{"formula": "a-SiO₂ (4.1 OH/nm²)", "case": "W atom (in Cl4W; bonded to 4 Cl, and to 2 O of the surface) of the adsorbed product of the step O-H* + O-WCl5* → (O)2WCl4* + HCl (earlier: WCl6 binds at O-H and loses Cl as HCl), coverage 0.69 per nm²", "xc": "r2SCAN+rVV10", "remark": "one small patch, and a learned potential made the glass; the surface is metastable, as it has a lower form; the product may have lower forms", "minimum bond distance r_min(W–Cl) [Å]": 2.29, "longest W-Cl bond distance [Å]": 2.35, "distance from W to the nearest surface O atom [Å]": 1.87, "d_max(W–O_surf) [Å]": 1.89, "height h above the top non-H atom of the adsorbate-free slab [Å]": 0.4}
{"formula": "uncovered (111) face of platinum", "case": "W atom (in Cl4W; bonded to 4 Cl, and to 3 Pt of the surface) of the adsorbed product of the step WCl5 → WCl4* + Cl*, coverage 0.94 per nm²", "xc": "r2SCAN+rVV10", "remark": "the program warned about the relaxation's electronic state; the product may have lower forms", "minimum bond distance r_min(W–Cl) [Å]": 2.28, "longest W-Cl bond distance [Å]": 2.63, "distance from W to the nearest surface Pt atom [Å]": 2.57, "d_max(W–Pt_surf) [Å]": 2.63, "height h above the top non-H atom of the adsorbate-free slab [Å]": 2.2}